First-principles data

At the r²SCAN level, KCo2Se3 [Cmcm] shows a shear modulus μ of 10 GPa and a Young modulus of 26 GPa.

According to r²SCAN, PoSr [Fm-3m] has a compression modulus of 31 GPa.

At the r2SCAN+rVV10 level, the (010) surface plane of CdHg2S2Te [Cmc21] shows a γ_surf of 0.31 J/m2.

At the r2SCAN+rVV10 level, the (110) surface of LiMgSbO4 [P4122] shows a γ_surf of 1.29 J/m2.

According to r²SCAN, YRh3 [P63/mmc] has a V/N of 17.1 A^3/atom.

According to r2SCAN+U, FeLiO4Si [Pc] has a maximum local magnetic moment of 3.82 Bohr magnetons, a saturation magnetic polarisation Js of 0.00 T and an energy of the lowest non-ferromagnetic order relative to the ferromagnetic state of -7 meV per magnetic atom.

According to r²SCAN, the (103) surface of RbLiO [Pnma] has a γ_surf of 0.37 J/m2.

At the PBEsol+DMFT at 600 K level, HfI6V [P-31m] shows a magnetic-ion share of the DOS at whichever edge of that gap has the smaller share of 54 %.

According to r²SCAN, ordered Ta0.5Nb0.5O2 [I41] has a compression modulus of 242 GPa.

According to r2SCAN+rVV10, the (001) surface plane of Bi7Nd3 [Immm] has a γ_surf of 0.70 J/m2.

At the HSE level, InMg2N4P [Pmn21] shows a calculated smallest direct band-gap energy Eg,dir of 3.24 eV and a bandgap calculated with spin–orbit coupling (SOC) of 3.22 eV.

According to HSE, RbK2Ag3P2 [R-3m] has a calculated smallest direct band-gap energy Eg,dir of 1.70 eV and a bandgap calculated with spin–orbit coupling (SOC) of 1.67 eV.